Computed values

Ta_Fe in bcc iron in Im-3m, cubic (Ta doping level: 12.5%) was studied in PBEsol+DMFT, where its largest long-lived d-shell local moment in the paramagnetic state equals 1.980 μ_B and its largest instantaneous d-electron local moment equals 2.428 μ_B.
Within PBEsol+DMFT, Cu3Au-type VPt3 is found to have a largest long-lived d-shell local moment in the paramagnetic state of 1.359 μ_B and a largest instantaneous d-electron local moment of 2.219 μ_B.
The (11-20) surface plane of RuCoNi2 in R-3m, rhombohedral (3.8 Å thick layer) was studied in PBEsol+DMFT, where its largest long-lived d-shell local moment in the paramagnetic state equals 1.489 μ_B, its largest instantaneous d-electron local moment equals 1.835 μ_B and its quasiparticle mass enhancement equals 3.069.
Within PBEsol+DMFT, neutral Cr_Sb in CrSb3S8 in R-3m, rhombohedral (24 atoms per supercell) is found to have a largest long-lived d-shell local moment in the paramagnetic state of 3.078 μ_B and a largest instantaneous d-electron local moment of 3.321 μ_B.
Ni_Pt in PtAg3 in Pm-3m, cubic (on 1 of 8 sublattice sites) was studied in PBEsol+DMFT, where its largest long-lived d-shell local moment in the paramagnetic state equals 0.819 μ_B and its largest instantaneous d-electron local moment equals 1.023 μ_B.
The (110) surface plane of MnRhNiAl in F-43m, cubic (4.1 Å thick layer) was studied in PBEsol+DMFT, where its largest long-lived d-shell local moment in the paramagnetic state equals 3.885 μ_B and its largest instantaneous d-electron local moment equals 3.987 μ_B.
Within PBEsol+DMFT, Si_As (site 1 of 3) in La2RhCo3As4 in C222, orthorhombic (on 1 of 12 sublattice sites) is found to have a largest long-lived d-shell local moment in the paramagnetic state of 0.696 μ_B and a largest instantaneous d-electron local moment of 1.546 μ_B.
Within PBEsol+DMFT, Zn substituting for Cu (site 2 of 2) in CoNi5Cu4 in P4/mmm (25% Zn) is found to have a largest long-lived d-shell local moment in the paramagnetic state of 1.081 μ_B and a largest instantaneous d-electron local moment of 1.665 μ_B.
Within PBEsol+DMFT, CoPt3 in I4/mmm, tetragonal is found to have a largest long-lived d-shell local moment in the paramagnetic state of 1.655 μ_B, a largest instantaneous d-electron local moment of 1.931 μ_B and a quasiparticle mass enhancement of 3.170.
Within PBEsol+DMFT, Ba3Fe2ZnO9 in P-3m1, trigonal is found to have a largest long-lived d-shell local moment in the paramagnetic state of 2.990 μ_B and a largest instantaneous d-electron local moment of 3.249 μ_B.
A 2D form of VMn3Te8 in R-3m, rhombohedral (2 monolayers) was studied in PBEsol+DMFT, where its largest long-lived d-shell local moment in the paramagnetic state equals 3.211 μ_B and its largest instantaneous d-electron local moment equals 3.423 μ_B.
Within PBEsol+DMFT, Nb_Al in L10 manganese aluminum (Nb doping level: 12.5%) is found to have a largest long-lived d-shell local moment in the paramagnetic state of 2.313 μ_B and a largest instantaneous d-electron local moment of 2.838 μ_B.
Ru2BiO6 in P-31m was studied in PBEsol+DMFT, where its largest long-lived d-shell local moment in the paramagnetic state equals 1.499 μ_B and its largest instantaneous d-electron local moment equals 2.059 μ_B.
FeRh2S4 in I41/amd, tetragonal was studied in PBEsol+DMFT, where its largest long-lived d-shell local moment in the paramagnetic state equals 0.598 μ_B and its largest instantaneous d-electron local moment equals 1.915 μ_B.
Within PBEsol+DMFT, neutral Vac_O in Ta2VO6 in P-31m, trigonal (27 atoms per supercell) is found to have a largest long-lived d-shell local moment in the paramagnetic state of 2.985 μ_B and a largest instantaneous d-electron local moment of 3.065 μ_B.
Within PBEsol+DMFT, RbTi5Se8 in C2/m, monoclinic is found to have a largest long-lived d-shell local moment in the paramagnetic state of 0.328 μ_B and a largest instantaneous d-electron local moment of 1.568 μ_B.
Within PBEsol+DMFT, Y2RuFe3 in P63/mmc, hexagonal is found to have a largest long-lived d-shell local moment in the paramagnetic state of 1.250 μ_B, a largest instantaneous d-electron local moment of 2.147 μ_B and a quasiparticle mass enhancement of 2.577.
Within PBEsol+DMFT, the (010) surface plane of SrAgVTe3 in P21/m, monoclinic (4.2 Å thick layer) is found to have a largest long-lived d-shell local moment in the paramagnetic state of 2.303 μ_B and a largest instantaneous d-electron local moment of 2.689 μ_B.
Within PBEsol+DMFT, the (010) surface of Na3SbCo2O6 in C2/m (9.1 Å film) is found to have a largest long-lived d-shell local moment in the paramagnetic state of 2.881 μ_B and a largest instantaneous d-electron local moment of 2.902 μ_B.
Within PBEsol+DMFT, a vanadium atom occupying a Co lattice site in L21 MnCo2Sn (on 1 of 16 sublattice sites) is found to have a largest long-lived d-shell local moment in the paramagnetic state of 3.567 μ_B and a largest instantaneous d-electron local moment of 3.712 μ_B.
Rh_Cr in AlB2-type chromium diboride in P6/mmm, hexagonal (on 1 of 8 sublattice sites) was studied in PBEsol+DMFT, where its largest long-lived d-shell local moment in the paramagnetic state equals 1.611 μ_B and its largest instantaneous d-electron local moment equals 2.381 μ_B.
Within PBEsol+DMFT, neutral V_O (site 1 of 3) in Ni3Se4O10Cl2 in C2/m, monoclinic (38 atoms per supercell) (remark: not the ground state) is found to have a largest long-lived d-shell local moment in the paramagnetic state of 1.876 μ_B and a largest instantaneous d-electron local moment of 1.910 μ_B.
NbW6CN6 in P3m1, trigonal was studied in PBEsol+DMFT, where its largest long-lived d-shell local moment in the paramagnetic state equals 0.040 μ_B and its largest instantaneous d-electron local moment equals 1.585 μ_B.
Sr2Pt4NiGe3 in P-4m2, tetragonal was studied in PBEsol+DMFT, where its largest long-lived d-shell local moment in the paramagnetic state equals 0.380 μ_B and its largest instantaneous d-electron local moment equals 1.023 μ_B.
Within PBEsol+DMFT, the (100) surface of KCuFCl2 in I4/mcm (7.0 Å film) is found to have a largest long-lived d-shell local moment in the paramagnetic state of 0.885 μ_B and a largest instantaneous d-electron local moment of 0.949 μ_B.
Within PBEsol+DMFT, FePt4 in I4/m, tetragonal is found to have a largest long-lived d-shell local moment in the paramagnetic state of 2.816 μ_B and a largest instantaneous d-electron local moment of 2.977 μ_B.
Within PBEsol+DMFT, Co4PtNi2 in Cm is found to have a largest long-lived d-shell local moment in the paramagnetic state of 1.304 μ_B, a largest instantaneous d-electron local moment of 1.789 μ_B and a quasiparticle mass enhancement of 2.876.
The (010) surface plane of CoFe2Se4 in C2/m, monoclinic (5.2 Å thick layer) was studied in PBEsol+DMFT, where its largest long-lived d-shell local moment in the paramagnetic state equals 1.577 μ_B, its largest instantaneous d-electron local moment equals 2.254 μ_B and its quasiparticle mass enhancement equals 2.819.
Within PBEsol+DMFT, the (100) surface plane of Fe4Pt2Pd2Ni in C2/m, monoclinic (10.7 Å thick layer) is found to have a largest long-lived d-shell local moment in the paramagnetic state of 2.913 μ_B and a largest instantaneous d-electron local moment of 3.025 μ_B.
TlAgMnSnBr6 in R3, rhombohedral was studied in PBEsol+DMFT, where its largest long-lived d-shell local moment in the paramagnetic state equals 4.838 μ_B and its largest instantaneous d-electron local moment equals 4.855 μ_B.
Sc2VRh5B2 in P4/mbm, tetragonal was studied in PBEsol+DMFT, where its largest long-lived d-shell local moment in the paramagnetic state equals 1.077 μ_B and its largest instantaneous d-electron local moment equals 2.059 μ_B.
Within PBEsol+DMFT, Fe_W in Zr2W2C3 in R-3m, rhombohedral (on 1 of 8 sublattice sites) is found to have a largest long-lived d-shell local moment in the paramagnetic state of 1.144 μ_B and a largest instantaneous d-electron local moment of 2.071 μ_B.